Calculations on a single Sc_Si defect 1.9 Å beneath the Si-terminated TaSi₂(101̄2) surface with r²SCAN+rVV10 on rescaled rev-vdW-DF2 geometries (remark: the same calculation in rev-vdW-DF2 missed its lab check on pure metals) yield an energy to replace one silicon atom with scandium using the elemental solids as reservoirs of 1.76 eV and an E_segr from a like site at 4.2 Å depth to this site (negative if exothermic) of 0.36 eV.